Calculated properties

Compound, Space group, Case, Functional, Remark, Result
NbZn2, Fd-3m, -, SevenNet-l3i5 (machine-learned potential), -, minimum optical phonon frequency ω_min at the Γ point (imaginary modes negative) 98.26 cm^-1
Rb₂AuInI₆, "P4/mmm, no. 123", -, PBE, -, E_form -0.90 eV atom⁻¹
NbW2, Fmmm, -, PBEsol, -, volume 16.2 Å^3/atom
SrGa₂Sn₂, "Imm2, no. 44", -, PBE, -, E_form -0.28 eV atom⁻¹
Hg2PbP2, P-4m2, -, PBE, -, "ρ 9.239 g/cm³; average nearest-neighbor distance ⟨dNN⟩ 2.843 angstrom; cell parameter a 3.915 angstrom; lattice constant c 7.859 angstrom; ⟨dNN⟩ (Hg site, 5-fold coordination) 2.805 angstrom"
Ni₃AgCu₂Sn₂, "Pmm2, no. 25", -, revPBE, -, density of states within about 0.2 eV of the Fermi energy 0.599 states/eV per atom
VNbC₂, "P-6m2, no. 187", -, PET-OMat-S (machine-learned potential), -, volume 10.2 Å^3/atom
Nb₂MoReSeS₇, -, "two-dimensional (2D) nanosheet, in-plane strain: +1.5%, biaxial", PBEsol, -, density of states within about 0.2 eV of the Fermi energy 0.271 states/eV per atom; energy relative to the unstrained structure 6.094 meV per atom; mean normal membrane stress (tension positive) 2.185 N/m
RbKMnF₄, "I4mm, no. 107", -, CHGNet 0.3.0+D3(BJ) (machine-learned potential), -, incompressibility 43 GPa
YCd₄SbO₄, "P4/mmm, no. 123", -, PBE, without LO-TO splitting, highest Γ-point phonon frequency 451 cm^-1
Li₂H₂SeO₅, "P2₁, no. 4", -, PBEsol, -, theoretical VBM–CBM gap 4.15 eV
PrYAl4, F-43m, +1% biaxial strain in the (001) plane, MACE-MPA-0 (machine-learned potential), -, energy relative to the unstrained structure 1.920 meV per atom; mean in-plane normal stress in the tension-positive convention 1.433 GPa